Calculated properties

At the r²SCAN level, Na$_2$BeGeSb$_2$ (space group P3m1) shows a conduction-band effective mass of 0.31 m_0.

At the r²SCAN level, Ca2In (space group Cmcm) (at 1.5 GPa) shows a calculated band-gap energy of 0.00 eV.

At the HSE06 level, Pb$_4$CdS$_4$Te (space group I4/m) shows an atomic volume of 27.1 Å^3/atom.

According to PBEsol, simple cubic arsenic has a D(E) averaged from about 0.2 eV below to about 0.2 eV above E$_F$ of 0.422 states/eV per atom and a mean Fermi speed of 16.34 10⁵ m/s.

According to r²SCAN, Ag$_5$Au$_2$ (space group I4/mmm) has a calculated density of 12.76 g/cm3, a mean NN distance of 2.893 Å, a lattice parameter along the a axis of 2.922 Å, a lattice parameter c of 28.45 Å and a ⟨d$_{NN}$⟩ (Au site, 13-fold coordination) of 3.003 Å.

According to PBEsol, TiPdNiAl (space group P-6m2) (-2% biaxial strain in the (10-10) plane) has an E$_{strained}$ − E$_{unstrained}$ of 10.69 meV/atom and a mean biaxial stress (tension positive) of -5.975 GPa.

According to HISS, Ba$_2$Ni$_2$Sn (space group C2/c) has a calculated band-gap energy of 0.00 eV.

At the HSE06+BSE level, Cl (elemental chlorine) (space group Cmce) shows an exciton binding energy (lowest direct state) of 3.418 eV and a spectral position of the lowest-energy bright exciton of 3.329 eV.

According to r²SCAN, ordered Sc$_2$Ni$_3$Sn$_{0.5}$Ge$_{1.5}$ (space group Pm) (under 4.5 GPa pressure) has a distance from scandium to the furthest atom in its first coordination sphere of 3.076 Å and a volumetric strain of -3.245 %.

At the SevenNet-0 (machine-learned potential) level, TiMoCo$_6$ (space group P4/mmm) (ordered P4/mmm structure with 67% unlike-atom pairs) shows a relative energy E$_{rel}$ (reference: Fm$\bar{3}$m ordering) of 40.09 meV/atom.

According to HSE06+D3, CSe$_2$ (carbon diselenide) (space group Pbcn) (under 2 GPa pressure) has a calculated E$_g$ (direct) of 2.560 eV.

According to r²SCAN, AsS (arsenic(II) sulfide) (space group Fm$\bar{3}$m) has a D(E) averaged from about 0.2 eV below to about 0.2 eV above E$_F$ of 0.587 states/eV per atom and a mean Fermi speed of 12.12 10⁵ m/s.